Task: estimate the DFT-PBE result for the (11-20) facet of LiAg2Cl2Br in P3m1 (5.8 Å slab).
Answer: CBM depth below vacuum 4.2 eV

Task: estimate the LAK result for N substituting for C in Si3C2Ge in I-4m2 (25% N).
Answer: electronic DOS in a window of about ±0.4 eV centered on the Fermi energy 0.149 states/eV per atom

Q: What does hybrid DFT (HSE06) give for a nanosheet of ScGe2SbS5 in P3m1 (1-layer slab)?
A: The calculated lowest direct bandgap is 1.162 eV.

Task: estimate the DFT-PBEsol result for Pt3Ge in C2/m.
Answer: mean atomic volume 15 Å^3/atom

Q: What does PW91 give for the (11-20) facet of CuCo in P-6m2 (4.9 Å slab)?
A: The electronic DOS in a window of about ±0.2 eV centered on the Fermi energy is 1.099 states/eV per atom and the max. atomic spin moment ms is 1.934 μ_B.

Task: estimate the DFT-PBEsol result for a nanosheet of SbTaSe4.
Answer: work function 5.6 eV

Task: estimate the DFT (LDA) result for As substituting for Sn in SnGe7 in Pmm2 (1 in 4).
Answer: length of lattice vector a 4.045 Å, unit-cell parameter b 13.19 Å, cell parameter along the c axis 7.032 Å, average of the 4 shortest interatomic distances from the doping site 2.508 Å and volumetric strain based on volume per atom -0.750 %

Task: estimate the MACE-MPA-0 (machine-learned potential) result for the point defect V_Lu^× in MgCu2-type Al2Lu (supercell of 24 atoms, under aluminum-rich conditions).
Answer: formation energy 0.8 eV

Q: What does PBE+D3(BJ) give for the point defect Sb_Se (site 2 of 2) in Pt3SnS6Se2 in P3m1 (1 out of 6)?
A: The ΔE_sub is 0.5 eV.

Task: estimate the MACE-MPA-0+D3(BJ) (machine-learned potential) result for a nanosheet of In2SeS in P3m1 (1-layer slab).
Answer: cleavage energy Ecl 0.3 J/m²

Q: What does DFT-PBE give for the (110) surface of LiSn in P2/m (8.1 Å film) (remark: doubtful)?
A: The electronic DOS in a window of about ±0.2 eV centered on the Fermi energy is 0.351 states/eV per atom.

Q: What does DFT-PBEsol give for the point defect Bi_Ge (6-fold site) in ZrSi2-type hafnium digermanide (x_Bi = 5%)?
A: The length of lattice vector a is 3.824 Å, the unit-cell parameter b is 14.84 Å, the cell parameter along the c axis is 3.789 Å, the average of the 6 shortest interatomic distances from the doping site is 2.872 Å and the volumetric strain based on volume per atom is 2.531 %.

Task: estimate the DFT-PBE result for the point defect V_W^× in WHfO5 in Pmma (cell size N_atoms = 28).
Answer: cell spin magnetic moment 6.002 μ_B and max. atomic spin moment ms 0.907 μ_B

Q: What does BLYP give for Sc4YN5 in Immm (remark: doubtful: the gap is so narrow that the bands may be crossed or inverted)?
A: The calculated lowest direct bandgap is 0.635 eV.

Task: estimate the BLYP result for the (110) facet of Zn3CuNi2 in P4/mmm (7.6 Å slab) (remark: doubtful: it includes the strain energy of another functional's geometry).
Answer: surface formation energy 0.8 J/m²

Q: What does DFT (LDA) give for GeSi7 in Amm2?
A: The calculated max. energy gap near EF is 0.406 eV and the calculated energy gap between occupied and unoccupied states is 0.406 eV.

Task: estimate the DFT-PBEsol result for the point defect Al_Si in 3C-silicon carbide in F-43m (1 out of 16).
Answer: length of lattice vector a 4.382 Å, average of the 4 shortest interatomic distances from the doping site 1.987 Å and volumetric strain based on volume per atom 1.023 %

Task: estimate the TPSS result for C14 Mn2Ti.
Answer: electronic DOS in a window of about ±0.4 eV centered on the Fermi energy 1.282 states/eV per atom

Q: What does HSE06@PBE give for a (100) film of ZrO2 (about 8 Å thick, with S for the outermost O)?
A: The calculated lowest direct bandgap is 3.126 eV.

Q: What does DFT-PBEsol give for the (001) surface of LiFeO2 in I41/amd (8.1 Å film)?
A: The electronic DOS in a window of about ±0.2 eV centered on the Fermi energy is 0.426 states/eV per atom, the electron spin polarization in an energy window around EF is -36.44 % and the max. atomic spin moment ms is 3.299 μ_B.

Q: What does DFT (r2SCAN) give for the point defect Ge_Zn^× in kesterite ZnCu2GeTe4 (biaxially strained by +0.8% in the (001) plane, supercell of 40 atoms, pure-element chemical potentials) (remark: doubtful: it includes the strain energy of another functional's geometry)?
A: The formation energy is 2.0 eV.

Task: estimate the PET-OMat-S (machine-learned potential) result for NiPdSi2 in P21.
Answer: lowest zone-center optical phonon frequency (negative if imaginary) 74.69 cm-1

Task: estimate the DFT (r2SCAN) result for NiPd2Co in Pmm2.
Answer: magnetic moment per atom 0.9 μ_B/atom

Q: What does AM05 give for the point defect F_O (site 6 of 6) in Zr3HfO8 in Pmm2 (x_F = 6.25%) (remark: doubtful)?
A: The cell spin magnetic moment is 0.050 μ_B and the max. atomic spin moment ms is 0.008 μ_B.

Q: What does r2SCAN+D3(BJ) give for the point defect Br_Te in GaIn3TeSe3 in P3m1 (1 out of 4)?
A: The length of lattice vector a is 4.016 Å, the cell parameter along the c axis is 16.95 Å, the average of the 3 shortest interatomic distances from the doping site is 2.834 Å and the volumetric strain based on volume per atom is -0.759 %.

Task: estimate the DFT (r2SCAN) result for the point defect N_O in barium tungstate (BaWO4) in C2/c (1 out of 16).
Answer: cell spin magnetic moment 1 μ_B

Q: What does DFT-PBE give for the point defect In_Pb in B1 lead sulfide (x_In = 12.5%) (remark: doubtful)?
A: The cell spin magnetic moment is 0.481 μ_B and the max. atomic spin moment ms is 0.118 μ_B.

Task: estimate the DFT-PBE result for the point defect Mo_Mn (site 1 of 3) in Mn5O8 in C2/m (1 out of 10).
Answer: cell spin magnetic moment 9 μ_B and max. atomic spin moment ms 3.612 μ_B

Q: What does DFT (r2SCAN) give for the (110) surface of zircon-type LuPO4 in I41/amd (9.6 Å film)?
A: The average nearest-neighbour interatomic distance is 1.656 Å, the z_max − z_min of the slab's atomic positions is 9.022 Å and the closest atom–atom distance is 1.527 Å.

Task: estimate the r2SCAN+D4 result for CdMgI4 in C2/m.
Answer: conduction-band effective mass 0.52 m_0

Q: What does PBE+D3(BJ) give for a nanosheet of Nb4SiTe4 in Pbam (1-layer slab)?
A: The cleavage energy Ecl is 0.5 J/m².

Q: What does DFT (LDA) give for the point defect V_Se^× (site 1 of 3) in In4Se3S in P3m1 (pure-element reservoirs, 32-atom supercell) (remark: doubtful: it includes the strain energy of another functional's geometry)?
A: The formation energy is 2.4 eV.